- amorphous SiO2 surface with OH at an areal density of 4.1 nm⁻², Cl atom (in ClOV; bonded to V) of the adsorbed product of the step O-H* + O-VOCl2* → (O)2VOCl* + HCl (earlier: VOCl3 binds at O-H and loses Cl as HCl), at a coverage of 0.69/nm²: r²SCAN+rVV10 (remark: one small patch, and a learned potential made the glass; the surface is metastable, as it has a lower form; the product may have lower forms) bond length Cl-V 2.14 Å, height above the adsorbate-free surface's top heavy atom 2.4 Å